Calculated properties

Ga2AsSb(001)–AuGa2 interface | DFT-r2SCAN | interfacial energy γ 0.42 J m⁻²
AlGaAs2(110)–α-FeSi2 interface | DFT-r2SCAN | interfacial energy γ 1.80 J m⁻²
Si(001)–Ta2Si interface, with Ba segregation | DFT-r2SCAN | interfacial energy γ 1.31 J m⁻²
VCoSi on AlAs(110) | DFT-r2SCAN | interfacial energy γ 1.95 J m⁻²